Computed values

| compound | symmetry | system | functional | remark | result |
|---|---|---|---|---|---|
| gas-phase reaction ZnH(OiPr) → ZnH(OH) + propene | - | - | PBE0-D3(BJ) | not checked against measurements | reaction enthalpy change, ΔH_rxn (298 K) 63.7 kJ mol⁻¹; reaction entropy at 298 K and 1 bar 167 J/(mol K) |
| MoI⁺ + I dissociation pathway of isolated MoI2⁺ | - | - | ωB97M-V//ωB97X-D3(BJ) | not checked against measurements; includes a large, rough spin-orbit shift | dissociation energy at 0 K 1.99 eV |
| neutral Cs atom interacting with a neutral W atom in vacuum | - | μ < 0 if W is δ−, lowest-energy electronic solution found | scalar-relativistic r²SCAN | - | electric dipole moment μ(r = 2.6 Å) -7.17 D; electric dipole moment μ(r = 2.8 Å) -7.72 D |
| gas-phase reaction Hf(CH3O)3Cp + B(OH)(OSiH3)2 → Hf(OB(OSiH3)2)(CH3O)2Cp + CH3OH | - | second reactant: a molecular model of boron's hydroxyl; surface modeled: silica | PW6B95-D3(BJ)//ωB97X-D3(BJ) | not checked against measurements; the saddle lies below the separated products | H(TS) − H(separated reactants) at 298 K on the singlet (S = 0) surface -17.3 kJ mol⁻¹ |
| gas-phase reaction Ti(nPr)(NMe2)3 → Ti(NMe2)3 + nPr | - | - | a collision-limit estimate on PBE0-D3(BJ) | not checked against measurements | upper bound on log10(k∞/s⁻¹) at 200 °C -6.7; upper bound on log10(k∞/s⁻¹) at 300 °C -2.0; upper bound on log10(k∞/s⁻¹) at 400 °C 1.2 |
| gas-phase reaction SiF3CH3 → SiF3CH2 + H | - | - | ωB97M(2)//PBE0-D3(BJ) | not checked against measurements | molar enthalpy of reaction at 298 K 434.5 kJ mol⁻¹ |
| clean (0001) surface of ruthenium | - | HfCl4 adsorbed on a full inhibitor layer of 1,2,4-triazole (bound by triazole → C2H3N3*; 3.8 per nm²), surface cell area 1.57 nm² | r²SCAN+rVV10 | - | shortest distance from the molecule's Cl to the surface's Ru 2.45 Å; shortest distance from the molecule's Hf to an inhibitor's N 2.20 Å; z-position of the precursor Hf relative to the top heavy atom of the undisturbed layer 1.0 Å; net molecular charge in the adsorbed state (Bader partitioning) -0.13 e |
| monoclinic gallium(III) oxide | - | C(O), charge +3, spin 1/2, on the O site with 3 Ga at a mean 1.91 Å, about C1 symmetry, nucleus: Ga with 4 O at 1.79 to 1.94 Å, 2.67 Å from the atom with the most spin | r²SCAN on HSE06 geometries | this charge is never the stable one | ⁶⁹Ga quadrupole coupling constant 35.8 MHz; Voronoi spin population of the atom 0.008 electrons |
| amorphous TiO2 with 4.1 OH per 100 Å² of surface | - | reaction O-H* + Ru(tmm)(CO)3 → O-Ru(CO)3(tmm·H)* (Ru(tmm)(CO)3 = tricarbonyl(trimethylenemethane)ruthenium) at a full inhibitor layer of butylphosphonic acid (bound by BuPO3H2 + OH* → PC4H10O3* + H2O; 3.4 per nm²), less one molecule per cell,, surface cell area 1.46 nm² | r²SCAN+rVV10 | not checked against measurements; a higher saddle may lie on the way; a lower path may exist; from a constrained structure, not a true saddle; one patch of a glass that a learned potential made; the reference layer relaxed to a lower form | transition-state energy relative to the separated reactants 2.31 eV; Ea from the adsorbed state 2.85 eV; transition-state energy difference between the inhibited and uninhibited surfaces (inhibited − uninhibited, each at its best site) 2.02 eV |
| OH-terminated SiO2(101) (α-cristobalite, single silanols, 4.9 OH nm⁻²) | - | etch step (*O)2SiF2 + PF5(g) → (*O)SiF3 + *OPF4 (PF5 breaking the Si-O back bond; once the site has reacted with 1 HF), cell area 1.63 nm² | r²SCAN+rVV10 | - | calculated band gap of the thin slab before the reaction step, including surface states 6.62 eV; calculated electronic band gap of the thin slab in the transition structure, with surface states included 6.56 eV; calculated band gap of the thin slab with adsorbed products, including surface states 6.46 eV |
| antiparallel bilayer of HfSe2 on GaSe sliding from AbbA BaC to AbbA CbA stacking | - | atomic planes listed from the bottom, A/B/C for anions, layers strained to share one in-plane unit cell | rev-vdW-DF2 | not checked against measurements; sensitive to the choice of valence shells | interlayer binding energy (in AbbA CbA stacking) 17.91 meV/Å²; sliding barrier (out of AbbA CbA stacking) 24.92 meV per unit cell; sliding barrier per area (out of AbbA CbA stacking) 2.037 meV/Å²; sliding barrier (out of AbbA BaC stacking) 6.77 meV per unit cell; peak interlayer shear stress (out of AbbA CbA stacking) 413 MPa |
| pristine TiN(100) | - | reaction [C4H12NSi]* + Mo(NMe2)4 → NMe2* + [C4H12NSi]Mo(NMe2)3* (Mo(NMe2)4 = tetrakis(dimethylamido)molybdenum) at a full inhibitor layer of bis(dimethylamino)dimethylsilane (bound by SiMe2(NMe2)2 → SiC4H12N* + C2H6N*; 1.1 per nm²), surface cell area 1.78 nm² | rev-vdW-DF2//r²SCAN+rVV10 | not checked against measurements; its electronic state is in doubt | reaction energy before product desorption, relative to the separated reactants 1.10 eV |
| the reaction Mo(NH)(PF3)* → Mo(NH)* + PF3* on Mo/N-terminated β-Mo2N(001) | - | - | harmonic transition-state theory on r²SCAN+rVV10//rev-vdW-DF2 | the same calculation in rev-vdW-DF2 missed its lab check on barriers; an earlier saddle may be higher; no saddle was found on the path; further bonds break past the saddle | log10 kf(200 °C) in s⁻¹ 5.4; log10 kf(300 °C) in s⁻¹ 6.9; log10 kf(400 °C) in s⁻¹ 8.0 |
| amorphous In-Ga-Zn-O (In:Ga:Zn = 3:1:2) | - | Zn atom (bonded to 4 O at 1.93 to 2.15 Å), undefected host, quenched structure no. 3 | LAK on r²SCAN geometries | such values missed their lab check; a learned potential made the glass | ⁶⁷Zn C_Q -27.7 MHz |
| exchange reaction NbF5(g) + Al(CH3)2Cl(g) → NbClF4(g) + Al(CH3)2F(g) | - | - | collision-limit rate theory on r²SCAN-D4//ωB97X-D3(BJ) | not checked against measurements; no saddle was found, and the real rate may be far lower; the pair may be trapped as a complex | upper bound on log10(k∞/cm³ molecule⁻¹ s⁻¹) at 100 °C -10.0; upper bound on log10(k∞/cm³ molecule⁻¹ s⁻¹) at 200 °C -9.8; upper bound on log10(k∞/cm³ molecule⁻¹ s⁻¹) at 300 °C -9.7; upper bound on log10(k∞/cm³ molecule⁻¹ s⁻¹) at 400 °C -9.7 |
| Ir (iridium) | No. 225 | vacancy-mediated jump of one Pt solute atom into an adjacent vacant Ir site, 2.72 Å hop along (0, 0.5, 0.5) in fractional coordinates | PBEsol + a wind-force scattering model | the same calculation in r2SCAN missed its lab check; the calculated sign isn't robust; its sign is often wrong in transition metals | electromigration wind-force coefficient K, Z*_wind × ρ, with j parallel to the jump vector (negative = force in the direction of electron flow) -1 micro-ohm cm |
| gas-phase dissociative electron attachment e⁻ + HCOOMe → CH3OCO + H⁻ | - | parent molecule: methyl formate | B2GP-PLYP-D3(BJ)//ωB97X-D3(BJ) | not checked against measurements | thermochemical threshold at 0 K 3.62 eV |
| diamond cubic silicon | No. 227 | (C(Si)–Pt(Si)) defect complex, Cs configuration, almost trigonal C3v, q = -1 | HSE06 at r²SCAN's lattice | - | mean bond length d_C–Si from the defect C to its 3 nearest Si atoms (64-atom host supercell, 1×1×1 k-mesh) 1.934 Å |
| the aqueous cleavage of the Si-H bond of Si(AsH2)(SiH3)(OH)-H (a cluster model of silicon with arsenic) by OH⁻ | - | 3 further explicit waters, etchant at 1 mol/L, associative path | PBE0-D3(BJ)/SMD//B3LYP-D4 | this method missed its lab check | reactant-complex free energy at 25 °C, referenced to the free reactants -14.9 kJ mol⁻¹; relative Gibbs energy of TS1 (Si-O formation, 25 °C, separated reactants taken as zero) 41.5 kJ mol⁻¹; Gibbs free energy of the first intermediate (adduct) relative to the separated reactants at 25 °C 1.9 kJ mol⁻¹; Gibbs free energy change ΔG on going from the separated reactants to the second TS (Si–H scission) at 25 °C 45.9 kJ mol⁻¹; Gibbs energy of the 2nd intermediate with respect to the infinitely separated reactants at 25 °C (bond ruptured, new group attached to the centre) 17.8 kJ mol⁻¹; Gibbs free energy of the product complex relative to the separated reactants at 25 °C -81.0 kJ mol⁻¹ |
| solid MgCl2 | R-3m | etch reaction MgCl2(s) + 2 THF(g) → MgCl2(THF)2(g) | rev-vdW-DF2//r²SCAN+rVV10 | only r2SCAN+rVV10 has a lab check's verdict | total reaction energy per atom removed 0.16 eV |
| hydroxylated α-Al2O3(0001), with 5.1 terminal OH and 5.1 bridging OH per nm² | - | reaction O-H* + SiMe3(NMe2) → O-SiMe3* + HNMe2 (first ligand exchange), 1.37 nm² supercell | HSE06-D3(BJ)//r²SCAN+rVV10 | r2SCAN+rVV10 missed its lab check on barriers | activation barrier from the adsorbed state 0.79 eV; transition-state energy relative to the separated reactants 0.05 eV; reverse barrier from the adsorbed products 1.47 eV |
| AlN(0001) with three NH2 and one NH3 per four surface Al atoms | - | MoO2Cl2 adsorbed, surface cell area 1.00 nm² | r²SCAN+rVV10 | includes a surface proton's move; the polar slab has an unscreened field | shortest distance from the molecule's Mo to the surface's N 1.78 Å; shortest distance from the molecule's O to the surface's H 1.53 Å; shortest distance from the molecule's Cl to the surface's H 2.18 Å; largest Mo-Cl bond stretch on adsorption 15 %; net molecular charge in the adsorbed state (Bader partitioning) -0.87 e |
| gas-phase reaction TiEt3 → TiEt2 + Et | - | - | PBE0-D3(BJ) | - | bond dissociation energy at 298 K (as an enthalpy) 233.9 kJ mol⁻¹; reaction entropy at 298 K and 1 bar 159 J/(mol K) |
| free-standing (110) film of 11 cation layers cut from zinc blende (F-43m) GaN | - | bare slab, Miller indices for a 4.5 × 4.5 × 4.5 Å cell | r²SCAN+rVV10 | not checked against measurements | mean interplanar spacing of cation planes 1 and 2 over both film surfaces, indexed from each surface inwards 1.339 Å; mean interplanar spacing of cation planes 2 and 3 over both film surfaces, indexed from each surface inwards 1.654 Å; mean interplanar spacing of cation planes 3 and 4 over both film surfaces, indexed from each surface inwards 1.570 Å; mean interplanar spacing of cation planes 4 and 5 over both film surfaces, indexed from each surface inwards 1.596 Å; mean interplanar spacing of cation planes 5 and 6 over both film surfaces, indexed from each surface inwards 1.589 Å |